Computed values

r2SCAN+rVV10 run on trigonal Pt₄AlTe₄Br₃ [P3̄m1] finished: density = 7.04 g/cm³, energy above competing phases = 181 meV/atom, cohesive energy = 4.04 eV/atom, states at Fermi level = 0.35 per eV per atom